DFT results

| Compound | Symmetry | System | Theory | Surface formation energy [J/m^2] | lab value |
|---|---|---|---|---|---|
| CdPd₄Si₂(211) slab | P4₂/mnm | - | r2SCAN | 1.2 | - |
| Hf₃CaN₄(021) slab | Cmmm | - | r2SCAN | 1.4 | - |
| W5Mo3 | P4/mmm | (110) surface | r2SCAN | 3.4 | - |
| Pd | Im-3m | (100) surface | r2SCAN | 1.9 | Pd (fcc, Fm-3m): mean surface energy 2.1 J/m² |